Calculated properties

At the r2SCAN meta-GGA level, SmPt2Ge2 [No. 129] shows a closest Pt–Ge contact distance of 2.44 Å and a closest Sm–Ge contact distance of 3.27 Å.
At the r2SCAN+rVV10 level, C10H22N4O10 [C2] shows a closest H–O contact distance of 0.97 Å, a closest H–N contact distance of 1.03 Å, a closest C–H contact distance of 1.08 Å, a closest C–O contact distance of 1.25 Å and a nearest-neighbour spacing d(C–C) of 1.39 Å.
At the r2SCAN+rVV10 level, C19H12Cl2N2O4 [P-1] shows a closest C–Cl contact distance of 1.73 Å.
According to r2SCAN+rVV10, KNaHgI4 [No. 11] has a closest Hg–I contact distance of 2.77 Å, a closest Na–I contact distance of 3.15 Å and a closest K–I contact distance of 3.44 Å.